DFT results

| compound | space group | method | electron-phonon coupling λ |
|---|---|---|---|
| Li₂ZnB₂ | #166 | linear response in PBEsol | 1.25 |
| CaRh6BeSi3 | P-6m2 | linear response in PBEsol | 0.26 |
| LaIrAsO | P4/nmm | linear response in PBEsol | 0.46 |
| LaThBe4Si4 | P4/mmm | linear response in PBEsol | 0.60 |